Computed values

We ran DFT (r2SCAN) on LaAm3N4 (space group Cmmm) and found that its absolute local spin moment on N including SOC is 0.28 Bohr magnetons and its total spin moment (SOC included) is 17.47 μB per formula unit.
When the Pd-Au-Bi compound Pd15AuBi4 (space group P4/mmm) is calculated with DFT (r2SCAN), the ΔE_f is -0.2 eV atom⁻¹.
When K2N2SO5 (space group Pnma) is calculated with DFT (r2SCAN), the effective mass of electrons along the crystallographic a axis is 5.7 mₑ, the electron mass parallel to the c-axis is 6.2 mₑ and the m_e* along b is 38 mₑ.
We ran DFT (r2SCAN) on LiAgMgCl4 (lithium silver magnesium chloride) (space group Imma) and found that its mean atoms-in-molecules (AIM) charge on Li is 0.92 e, its mean atoms-in-molecules (AIM) charge on Ag is 0.60 e, its mean atoms-in-molecules (AIM) charge on Mg is 1.74 e and its mean atoms-in-molecules (AIM) charge on Cl is -0.82 e.
We ran DFT (r2SCAN) on the Mn-Ni-Al compound MnNi4Al3 (space group R-3m) and found that its mean atoms-in-molecules (AIM) charge on Mn is 0.58 e, its mean atoms-in-molecules (AIM) charge on Ni is -1.52 e and its mean atoms-in-molecules (AIM) charge on Al is 1.84 e.
When Rb2GeOSe2 (space group C2/m) is calculated with hybrid DFT (HSE06), the theoretical minimum direct energy gap is 3.43 eV and the theoretical E_g^SOC is 3.28 eV.
We ran DFT (r2SCAN) on HfMoAg (space group P4/nmm) and found that its 400–700 nm absorption cross section per volume of a sphere in water in the small-particle limit is 9.7 μm²/μm³ and its 700–1350 nm absorption cross section per volume of a sphere in water in the small-particle limit is 4.3 μm²/μm³.
We ran DFT (r2SCAN) on ScNi5Si2 (scandium nickel silicide) (space group Immm) and found that its electric field gradient V_zz at Sc is -2.11 ×10²¹ V/m², its Sc-site field-gradient asymmetry parameter is 0.59, its absolute value of eQV_zz/h at the scandium nucleus is 11.2 MHz, its highest-frequency Sc NQR line is 2.31 MHz, its electric field gradient V_zz at Si is 2.47 ×10²¹ V/m² and its Si-site field-gradient asymmetry parameter is 0.16.